DFT results

crystal & case & functional & remark & E$_{TS}$ relative to the gas-phase reactant [eV] \\
\hline
the reaction CH3OH* → CH3O* + H* on Ru(0001) precovered with 1.3 dmbd per nm² & 1.59 nm² cell, dmbd: 2,3-dimethylbutadiene & rev-vdW-DF2 & this method missed its lab check on clean surfaces' barriers; any barrier to entering the layer is left out & -0.07 \\